- a-HfO2 carrying 6.7 OH nm⁻², 5.0 nm⁻² of which were then replaced by Cl, recoil ejection of Cl from the surface, kick along the outward normal to the Cl atom, which has 3 Cl-Hf bonds to the surface and lies 2.01 Å below the highest atom, 1.19 nm² cell at 0 K, one trajectory after a recoil of 7.69 eV: r2SCAN molecular dynamics (remark: the fragment may still share charge with the slab where its flight was stopped; a learned potential made the glass) normal kinetic energy of the Cl atom at 75.82 fs 2.16 eV, normal kinetic energy of the Cl atom at 90.82 fs 1.91 eV, normal kinetic energy of the Cl atom at 105.82 fs 1.78 eV
- initially clean α-Al2O3(0001) after substitution of O by 2 Cl (2.9 nm⁻²), recoil ejection of Cl from the surface, kick along the outward normal to the Cl atom, which has 2 Cl-Al bonds to the surface and lies 0.24 Å below the highest atom, 1.37 nm² cell at 0 K, one trajectory after a recoil of 7.816 eV: r2SCAN molecular dynamics (remark: the fragment may still share charge with the slab where its flight was stopped) normal kinetic energy of the Cl atom at 82.37 fs 1.76 eV